{"formula": "Cu1 Ti1 Zr1", "sg": "I4mm", "case": "(100)-oriented surface, 9.2 Å film", "xc": "LDA", "electronic DOS in a window of about ±0.2 eV centered on the Fermi energy [states/eV per atom]": 1.270}
{"formula": "Ir2 Mg2 Sr1", "case": "(100) film, about 11 Å thick (on the ordered crystal's own axes), with Ru for the outermost Ir", "xc": "r2SCAN", "electronic DOS in a window of about ±0.2 eV centered on the Fermi energy [states/eV per atom]": 0.482, "spin polarization around the Fermi energy [%]": -23.73, "highest spin magnetic moment among all atomic sites [μ_B]": 1.294}
{"formula": "Al4 Co1 Ni1 Ru2", "sg": "I4/mmm", "xc": "HSE06", "electronic DOS in a window of about ±0.2 eV centered on the Fermi energy [states/eV per atom]": 0.290}
{"formula": "Ca4 N1 Sn2", "sg": "I41/amd", "case": "(001)-oriented surface, 7.2 Å film", "xc": "LDA", "remark": "doubtful", "electronic DOS in a window of about ±0.2 eV centered on the Fermi energy [states/eV per atom]": 0.652}
{"formula": "C1 Sc1 Sn1 Zr1", "sg": "P63mc", "case": "(10-10)-oriented surface, 11.6 Å film", "xc": "EV93", "remark": "doubtful", "electronic DOS in a window of about ±0.2 eV centered on the Fermi energy [states/eV per atom]": 0.455}
{"formula": "Pt8Al", "sg": "I4/mmm", "xc": "LDA", "electronic DOS in a window of about ±0.2 eV centered on the Fermi energy [states/eV per atom]": 0.922}
{"formula": "La4AgIn", "sg": "P4/mmm", "case": "(110) surface, 8.3 Å film", "xc": "HSE06", "electronic DOS in a window of about ±0.2 eV centered on the Fermi energy [states/eV per atom]": 1.013}
{"formula": "ordered Hf0.5Ti0.5Pd2Al", "sg": "P-6m2", "case": "(11-20)-oriented surface, 4.2 Å film", "xc": "r²SCAN+D3(BJ)", "electronic DOS in a window of about ±0.2 eV centered on the Fermi energy [states/eV per atom]": 0.888}
{"formula": "Sn1 Ti2", "sg": "Cmcm", "xc": "BEEF-vdW", "electronic DOS in a window of about ±0.2 eV centered on the Fermi energy [states/eV per atom]": 1.206}
{"formula": "Mg8Pd2Sn3", "sg": "Cmmm", "case": "(100) surface, 13.0 Å film", "xc": "PBEsol", "remark": "doubtful", "electronic DOS in a window of about ±0.2 eV centered on the Fermi energy [states/eV per atom]": 0.348}
{"formula": "Cr2 Gd1 Si2", "sg": "I4/mmm", "case": "(100)-oriented surface, 7.6 Å film", "xc": "rev-vdW-DF2+U", "remark": "doubtful", "electronic DOS in a window of about ±0.2 eV centered on the Fermi energy [states/eV per atom]": 0.853, "spin polarization around the Fermi energy [%]": -5.33, "highest spin magnetic moment among all atomic sites [μ_B]": 6.984}
{"formula": "Ca1 Sc1 Se2", "sg": "P4/nmm", "case": "(100)-oriented surface, 6.0 Å film", "xc": "PBEsol", "electronic DOS in a window of about ±0.2 eV centered on the Fermi energy [states/eV per atom]": 0.559}
{"formula": "Rh1 Zn1", "sg": "Pm-3m", "case": "(110)-oriented surface, 18.9 Å film", "xc": "r2SCAN", "remark": "doubtful: the k-mesh, or the interpolation on it, may be too coarse", "electronic DOS in a window of about ±0.2 eV centered on the Fermi energy [states/eV per atom]": 0.656}
{"formula": "Fe3 Ga2", "sg": "R-3m", "case": "(10-11)-oriented surface, 13.5 Å film", "xc": "HSE12", "electronic DOS in a window of about ±0.2 eV centered on the Fermi energy [states/eV per atom]": 0.215, "spin polarization around the Fermi energy [%]": 1.73, "highest spin magnetic moment among all atomic sites [μ_B]": 3.252}
{"formula": "rhodium germanide", "sg": "Pnma", "case": "(001)-oriented surface, 9.7 Å film", "xc": "PBEsol", "electronic DOS in a window of about ±0.2 eV centered on the Fermi energy [states/eV per atom]": 0.541}
{"formula": "ordered ScTa0.5Nb0.5Ge", "case": "(001) film, about 15 Å thick, with Ti for the outermost Sc", "xc": "optB86b-vdW", "electronic DOS in a window of about ±0.2 eV centered on the Fermi energy [states/eV per atom]": 1.093, "spin polarization around the Fermi energy [%]": 14.19, "highest spin magnetic moment among all atomic sites [μ_B]": 0.450}
{"formula": "CaAg4Zn2", "sg": "I4/mmm", "case": "(101) surface, 12.5 Å film", "xc": "HSE06", "electronic DOS in a window of about ±0.2 eV centered on the Fermi energy [states/eV per atom]": 0.262}
{"formula": "Ti2PtAgAl2", "sg": "P-6m2", "case": "(11-20) surface, 4.4 Å film", "xc": "PBEsol", "electronic DOS in a window of about ±0.2 eV centered on the Fermi energy [states/eV per atom]": 1.423}
{"formula": "YCu4Zn2", "sg": "I4/mmm", "case": "(101) surface, 7.8 Å film", "xc": "r²SCAN+SOC", "electronic DOS in a window of about ±0.2 eV centered on the Fermi energy [states/eV per atom]": 0.524}
{"formula": "Au1 Ba1 Ga2", "case": "(001) film, about 14 Å thick (on the ordered crystal's own axes), with Cd for the outermost Ga", "xc": "PBEsol", "electronic DOS in a window of about ±0.2 eV centered on the Fermi energy [states/eV per atom]": 0.578}
{"formula": "Al1 Ba1 Cu2", "sg": "Pmmn", "case": "(010)-oriented surface, 3.5 Å film", "xc": "r2SCAN", "remark": "doubtful", "electronic DOS in a window of about ±0.2 eV centered on the Fermi energy [states/eV per atom]": 0.718}
{"formula": "Sc4PtNi3", "sg": "R-3m", "case": "(11-20) surface, 11.2 Å film", "xc": "HSE06", "electronic DOS in a window of about ±0.2 eV centered on the Fermi energy [states/eV per atom]": 0.499}
{"formula": "C1 Hf5 N4", "sg": "I4/mmm", "case": "(001)-oriented surface, 11.3 Å film", "xc": "r2SCAN", "electronic DOS in a window of about ±0.2 eV centered on the Fermi energy [states/eV per atom]": 0.325}
{"formula": "Hf6 Mn1 Zn5", "sg": "Immm", "case": "(001)-oriented surface, 6.8 Å film", "xc": "PBEsol", "electronic DOS in a window of about ±0.2 eV centered on the Fermi energy [states/eV per atom]": 1.111}
{"formula": "Fe2 Pt1", "case": "(001) film, about 11 Å thick, with Co for the outermost Fe", "xc": "r2SCAN", "electronic DOS in a window of about ±0.2 eV centered on the Fermi energy [states/eV per atom]": 0.701, "spin polarization around the Fermi energy [%]": -57.08, "highest spin magnetic moment among all atomic sites [μ_B]": 3.151}
{"formula": "Au3 In3 Sn1", "sg": "R-3", "case": "(0001)-oriented surface, 11.3 Å film", "xc": "r2SCAN", "electronic DOS in a window of about ±0.2 eV centered on the Fermi energy [states/eV per atom]": 0.431}
{"formula": "Cr5 V1", "sg": "Cmmm", "case": "(010)-oriented surface, 6.0 Å film", "xc": "PBEsol", "electronic DOS in a window of about ±0.2 eV centered on the Fermi energy [states/eV per atom]": 1.239}
{"formula": "In2 Sb1 Ti5", "sg": "I4/mmm", "case": "(100)-oriented surface, 4.1 Å film", "xc": "WC", "electronic DOS in a window of about ±0.2 eV centered on the Fermi energy [states/eV per atom]": 1.196}
{"formula": "TiPt2Cu", "sg": "P4/mmm", "case": "(110) surface, 6.8 Å film", "xc": "optB88-vdW", "electronic DOS in a window of about ±0.2 eV centered on the Fermi energy [states/eV per atom]": 0.415}
{"formula": "Mo3 Nb1 W2", "sg": "Cmmm", "xc": "vdW-DF2", "electronic DOS in a window of about ±0.2 eV centered on the Fermi energy [states/eV per atom]": 0.509}
{"formula": "AgNiS2", "sg": "P63/mmc", "case": "(11-20) surface, 6.6 Å film", "xc": "PBEsol", "electronic DOS in a window of about ±0.2 eV centered on the Fermi energy [states/eV per atom]": 0.703}
{"formula": "La1 Mg1 Sn1", "sg": "I4/mmm", "case": "(100)-oriented surface, 6.8 Å film", "xc": "r2SCAN", "remark": "doubtful", "electronic DOS in a window of about ±0.2 eV centered on the Fermi energy [states/eV per atom]": 0.865}